First-principles data

r2SCAN predicts that interstitial H near the interface of pseudomorphic In0.5Ga0.5As on InP(001) (3.1 Å into the In0.5Ga0.5As from interface 1, bonded to 1 As at charge +1, bonded to 1 Ga at charge -1) (remark: one site in one model; one charge is only metastable; its depth differs with its charge; the same calculation in HSE06 missed its lab check) has an ε(+1/-1) − E_VBM, In0.5Ga0.5As of 0.56 eV and an ε(0/-1) − E_VBM, In0.5Ga0.5As of 0.29 eV.

HSE06 predicts that a Zn-for-Al substitution adjacent to an O monovacancy in alpha-Al2O3 in R-3c, rhombohedral (charge 0, spin 1/2, about C1 symmetry, nucleus: Al with 5 O at 1.80 to 1.96 Å, 3.33 Å from the atom with the most spin) (remark: the isotropic part lacks core polarization) has a smallest-magnitude principal component of A(²⁷Al) of 24.9 MHz, an intermediate-magnitude principal component of A(²⁷Al) of 25.0 MHz and a largest-magnitude principal component of A(²⁷Al) of 42.9 MHz.

PBEsol ΔSCF on r2SCAN+rVV10 geometries predicts that a surface Y atom (bonded to 5 O, and to Cl of the adsorbate; 1.2 Å below the adsorbate-free surface's top heavy atom) beside reacted MoO2Cl2 (split into ClMoO2 (on O and Y) and Cl (on Y)) on bixbyite-phase Y2O3(111) after hydroxylation, with 3.1 OH/nm² in bridging positions (adsorption density 0.52 nm⁻²) (remark: its lab check passed, but had no case like this; its calibration, in a metal, may not carry over; other products may be lower; less sure for a transition metal in a compound) has a binding energy Eb of the yttrium 3d5/2 level with respect to the vacuum level of the surface without adsorbates (calibrated to one measured line) of 159.96 eV.

HSE06 predicts that a Si-for-As substitution adjacent to a Si-for-As substitution in cubic GaAs (most stable geometry for each charge state) (remark: the pair may not be bound) has a (−/2−) double acceptor level above the valence band of 0.34 eV, a pressure coefficient of the energy separation from the VBM up to the (-1/-2) level of 6 meV/GPa and a pressure derivative of the (-1/-2) level depth below the conduction-band minimum of 111 meV/GPa.

r2SCAN+rVV10 gives the removal of one surface atom as H2O(g) on fluorinated anatase TiO2(101), with 5.2 terminal F and 5.2 bridging F per nm², after adsorbing 5.2 HF per nm² (1.16 nm^2 surface supercell) (remark: not checked against measurements; a rebuilt layer, which a real surface needn't reach; an upper bound) a ΔE_removal at the most favorable site found, with any ligands drawn from the surface of 2.84 eV.

HSE06 on r2SCAN geometries predicts that Si3Ge (P-4m2) doped with vanadium to 7.5×10²⁰ cm⁻³ (6.25% of the germanium sites) (long-range-ordered alloy, regularly spaced neutral dopants, constrained to the pristine r2SCAN cell, no SO coupling) (remark: not checked against measurements) has a mean energy of the 2nd-lowest spin-minority V d-like level in the CB above the VB edge of 1.98 eV, a bottom of the second-lowest minority-channel V d state in the conduction band, referenced to the valence band top of 1.62 eV, an E_top of the second-lowest minority-spin V-d resonance in the conduction band, relative to the valence-band maximum of 2.21 eV, an occupied fraction of the second-lowest minority-spin V d-like level in the CB of 0.0 % and a V site share of the second-lowest spin-minority V d resonance in the conduction band of 43 %.

harmonic transition-state theory on rev-vdW-DF2 predicts that the reaction OH* → H* + O* on Co/Si-terminated CoSi2(110) (remark: this method missed its lab check on barriers) has a log₁₀ of the forward rate constant kf (s⁻¹) at 200 °C of 5.5, a log₁₀ of the forward rate constant kf (s⁻¹) at 300 °C of 6.8, a log₁₀ of the forward rate constant kf (s⁻¹) at 400 °C of 7.7 and a log10 of the backward rate constant in site⁻¹ s⁻¹ at 300 °C and unit coverages of 1.7.

LAK on r2SCAN geometries gives an O atom (bonded to 3 Ga; 2.36 Å from the defect) at an O vacancy (charge +2; the missing O was bonded to 3 Ga; nearest metals Ga at 1.9 Å, Ga at 2.1 Å, Ga at 2.4 Å, Ga at 3.5 Å and Ga at 3.5 Å) in amorphous Ga2O3 (remark: such values missed their lab check; a learned potential made the glass) a C_Q(¹⁷O) of -3.82 MHz.

HSE06 on r2SCAN geometries gives an O atom (bonded to 1 In and 2 Ga; 1.97 Å from the defect) at an O vacancy (charge +2; the missing O was bonded to 3 Ga; nearest metals Ga at 2.1 Å, Ga at 2.3 Å, Ga at 2.7 Å, Ga at 2.7 Å and Ga at 3.8 Å) in a-InGaO (In:Ga = 1:5) (remark: such values missed their lab check; a learned potential made the glass) a C_Q(¹⁷O) of 5.22 MHz.

transition-state theory on RPBE with PBEsol's prefactor predicts that an individual Ga atom on the (0001) surface of Hf (remark: the same calculation in r2SCAN+rVV10 missed its lab check on barriers; the slab's magnetism may be an artefact) has a hopping rate per path in the easiest direction at 25 °C of 6.6e+08 s⁻¹, a hopping rate per path in the easiest direction at 100 °C of 3.7e+09 s⁻¹, a hopping rate per path in the easiest direction at 250 °C of 2.7e+10 s⁻¹ and a hopping rate per path in the easiest direction at 400 °C of 8.1e+10 s⁻¹.

HSE06 on r2SCAN geometries predicts that an O atom (bonded to 3 In; 2.83 Å from the defect) at an O vacancy (charge 0; the missing O was bonded to 2 In and 1 Ga; nearest metals In at 1.3 Å, In at 1.9 Å, Ga at 2.6 Å, Zn at 3.1 Å and In at 3.9 Å) in a-InGaZnO (In:Ga:Zn = 4:1:1) (remark: such values missed their lab check; a learned potential made the glass) has a C_Q(¹⁷O) of 5.14 MHz.

HSE06 gives a V_O–La complex (2 La in place of 2 Hf adjacent to the vacancy) near the HfO2/InGaZnO4 interface (both amorphous) (at a depth of 5.7 Å in amorphous HfO2 from interface 1) (remark: one site in one model) a net spin magnetic moment in charge state +1 of 1 μ_B and a maximum on-site spin moment from Hirshfeld partitioning, on O, charge state +1 of 0.68 μ_B.